DFT results

At the rev-vdW-DF2 level, the band of the C-H stretch of CH3 bonded to two Si (the 3rd highest in wavenumber of 3 such; one mode per cell) at the reacting site after the step SiMe3(NMe2) → SiMe3* + NMe2* on adsorbate-free β-Si3N4(0001) surface (1.5 nm² supercell) (remark: such values missed their lab check in r2SCAN+rVV10; the product may have lower forms) shows a harmonic wavenumber of 2474 cm-1.
At the GGA-PBEsol level, the band of the bend of OH bonded to Ga (the higher in wavenumber of 2 such; 2 modes per cell) at the reacting site after the step O-H* + MoO2Cl2 → O-MoO2Cl* + HCl on saturated GaAs(110) with one Ga–OH bond per topmost Ga and one As–H bond per topmost As (1.4 nm² supercell) (remark: the product may have lower forms) shows a harmonic wavenumber (intensity-weighted mean) of 994 cm-1.
According to rev-vdW-DF2, the band of the antisymmetric N-H stretch of NH2 bonded to Ge (one mode per cell) at the reacting site after the step NH3(g) → NH2* + H* (at neighbouring atoms of two dimers in one row (bare Ge and bare Ge)) on clean Si(001)-2×1 (2.4 nm² cell) (remark: the product may have lower forms) has a harmonic wavenumber of 3439 cm-1.
According to GGA-PBEsol, the band of the antisymmetric deformation of CH3 bonded to O (4 modes per cell) at the reacting site after the step O-Hf(OMe)3* + H2O → O-Hf(OH)(OMe)2* + MeOH (earlier: Hf(OMe)4 monomer binds at O-H and loses OMe as MeOH) on alpha-cristobalite SiO2 (101) surface carrying 4.9 × 10¹⁴ single silanols/cm² (1.6 nm² supercell) (remark: such values missed their lab check in r2SCAN+rVV10; the product may have lower forms) has a harmonic wavenumber (intensity-weighted mean) of 1423 cm-1.
At the r²SCAN level, an interstitial H atom complexed with Zr substituting for Hf in hafnium dioxide (Pca21) (charge +1, C1 symmetry, local vibrational mode: the 2nd highest of 3, a bend or wag of H across its bond to O) shows a harmonic wavenumber of 971 cm-1 and a harmonic wavenumber (¹⁸O in place of ¹⁶O at an O 0.97 Å from the defect's H) of 969 cm-1.
At the GGA-PBEsol level, the band of the antisymmetric deformation of CH3 bonded to N (the lower in wavenumber of 2 such; one mode per cell) at the reacting site after the step Ti(NMe2)4 → Ti(NMe2)3* + NMe2* on ruthenium(0001) carrying a quarter monolayer of oxygen in hcp hollows, (2×2) (1.0 nm² supercell) (remark: such values missed their lab check in r2SCAN+rVV10; the product may have lower forms) shows a harmonic wavenumber of 1271 cm-1.
At the r²SCAN level, Mn substituting for Ga complexed with Li substituting for Ga in wurtzite gallium(III) nitride (charge 0, Cs symmetry, local vibrational mode: the 5th highest of 7, in a phonon gap) (remark: its lab check passed, but had no case like this) shows a harmonic wavenumber of 416 cm-1, a harmonic wavenumber (⁶Li in place of ⁷Li at the defect's Li) of 425 cm-1 and a harmonic wavenumber (¹⁵N in place of ¹⁴N at an N 2.00 Å from the defect's Li) of 413 cm-1.
At the r²SCAN+rVV10 level, the band of the bend of SH bonded to Ge and Hf (the higher in wavenumber of 2 such; one mode per cell) at the reacting site after the step S-H* + HfCl4 → S-HfCl3* + HCl on (2×1)-reconstructed Ge(100) surface with each dimer capped by one SH and one H and all SH on the same side of the row (1.3 nm² supercell) (remark: the product may have lower forms) shows a harmonic wavenumber of 708 cm-1 and a harmonic wavenumber with D in place of H of 512 cm-1.
According to r²SCAN+rVV10, the band of the bend of OH bonded to two Zn (the lower in wavenumber of 2 such; one mode per cell) at the reacting site after the step O-H* + O-ZnEt* → (O)2Zn* + C2H6 (earlier: ZnEt2 binds at O-H and loses Et as C2H6) on amorphous InGaZnO4 surface model (OH coverage = 6.9 nm⁻²) (1.2 nm² supercell) (remark: such values missed their lab check in r2SCAN+rVV10; one small patch, and a learned potential made the glass; the product may have lower forms; less sure, as it couples to atoms that were held) has a harmonic wavenumber of 714 cm-1 and a harmonic wavenumber with D in place of H of 519 cm-1.
According to RPBE at r²SCAN's lattice, a Si-on-C antisite defect complexed with Mg substituting for Si in 4H-silicon carbide (4H polytype, charge -1, C3v symmetry, local vibrational mode: the 3rd highest of 4, 2-fold degenerate, in a phonon gap) (remark: its lab check passed, but had no case like this) has a harmonic wavenumber of 671 cm-1.
According to r²SCAN+rVV10, a gain peak (mostly the C-O stretch of O bonded to C and two Mo; the lower in wavenumber of 2 such) in the infrared difference spectrum (after less before, reacting groups only, field normal to the surface, 20 cm-1 line width) of the step W(CO)6 → W(CO)5* + CO* on bare molybdenum (110) substrate (1.1 nm² supercell) (remark: such values missed their lab check in r2SCAN+rVV10; the product may have lower forms) has a harmonic wavenumber of 1086 cm-1.